Compound & System & Theory & Remark & Result \\
\hline
interstitial O in amorphous In-Ga-Zn oxide (In:Ga:Zn = 4:2:3) & at a site where it rests at charge 0 as a peroxide ion, with O bonded to Ga at 1.89 Å, Zn at 2.09 Å, and O bonded to Ga at 2.05 Å, Zn at 2.25 Å, In at 2.40 Å, Fermi level at the conduction band minimum, against ½O2 & r2SCAN & a learned potential made the glass; not checked against measurements, and a related check on crystals missed; one site in one model & ΔE_f (charge 0) 0.62 eV; ΔE_f (charge -2) -0.09 eV \\
MoO(CH2CHCH2) adsorbed on Mo(110) & - & optB88-vdW//rev-vdW-DF2 & the same calculation in rev-vdW-DF2 missed its lab check & ΔE_form (ref. Mo(s), CH4(g), H2O(g), H2(g)) 0.38 eV \\
Rh(CH3C(CH2)CH3)(PF3)2(ads) on RhAl(110) (Al/Rh termination) & - & optB88-vdW//rev-vdW-DF2 & the same calculation in rev-vdW-DF2 missed its lab check; a bond is so stretched that an adsorbate may be little more than its pieces; some starts fell apart, so it may be short-lived & formation energy referenced to solid Rh and gas-phase CH4, HF, PH3 and H2 -2.91 eV \\
Si vacancy near the HfO2/Si(001) interface & 3.1 Å into the Si from interface 1, the upper (001) face of Si against HfO2, at a site bonded to 4 Si, Fermi level at the VBM of Si, against Si & HISS & one site in one model; includes a wider rearrangement of the stack; not converged with the cell's size; not checked against measurements & ΔE_f, charge state +2 1.75 eV \\
molecular H2 interstitial defect in a-InGaZnO4 cooled at a rate of 3 K ps⁻¹ & averaged over sites adjacent to voids, E_F at the CBM, relative to H2 gas & DD-PBE0 & a learned potential made the glass; not checked against measurements & formation energy of intact H2 in charge state 0 0.27 eV \\
SiOH adsorbed on Ru(0001) & - & RPBE//rev-vdW-DF2 & the same calculation in rev-vdW-DF2 missed its lab check & E_form (ref. H2O(g), SiH4(g), H2(g)) -1.96 eV \\
substitutional F on the O site in amorphous In-Zn-O (In:Zn = 1:1) & site: O, original coordination: 3 In (2.08, 2.12, 2.15 Å), Fermi level: CBM, reference states: ½F2 and ½O2 & HSE06 & a learned potential made the glass; not checked against measurements; one site in one model; may include the glass's own relaxation; in a larger cell the conduction band may take its electrons & ΔE_f (charge -1) -0.24 eV \\
cyclo[CH2CH2CH2CH2CH] adsorbed on Mo/Si-terminated tetragonal MoSi2(110) & - & RPBE//rev-vdW-DF2 & the same calculation in rev-vdW-DF2 missed its lab check & ΔE_f [CH4(g)/H2(g) reference] 5.08 eV \\
CH2CH adsorbate on the NiAl(110) slab with mixed Al–Ni termination and a pre-existing adlayer of 6.4 Al(CH3) units per nm² & in-plane cell area 0.94 nm² & optB88-vdW//rev-vdW-DF2 & the same calculation in rev-vdW-DF2 missed its lab check on clean surfaces; the layer rearranges into a higher form than its reference, and a lower one may exist & ΔE_f [CH4(g)/H2(g) reference] 3.01 eV; adsorption energy penalty vs. the clean surface (positive = weaker binding) 0.61 eV \\
CH3N(CH)CH2_ads on iridium (111) & - & r²SCAN+rVV10//rev-vdW-DF2 & the same calculation in rev-vdW-DF2 missed its lab check & E_form (ref. CH4(g), NH3(g), H2(g)) 2.20 eV \\
SiHCl2 adsorbed on Si-terminated IrSi(011) (axes b < a < c) & - & optB88-vdW//rev-vdW-DF2 & the same calculation in rev-vdW-DF2 missed its lab check; some starts fell apart, so it may be short-lived & E_form (ref. HCl(g), SiH4(g), H2(g)) -3.23 eV \\
O_i defect in amorphous In-Zn oxide, cation ratio In:Zn = 1:3 & at a site where it rests at charge 0 as a peroxide ion, with O bonded to Zn at 2.00 Å, Zn at 2.08 Å, Zn at 2.22 Å, and O bonded to Zn at 2.04 Å, In at 2.13 Å, Zn at 2.13 Å, Fermi level at the conduction band minimum, against ½O2 & HISS & a learned potential made the glass; not checked against measurements, and a related check on crystals missed; one site in one model & ΔE_f (charge 0) 0.86 eV; ΔE_f (charge -2) -0.98 eV \\